CoCu2Al (Immm), +0.75% biaxial strain in the (001) plane
functional: PBEsol
cell volume per atom: 11.6 A^3/atom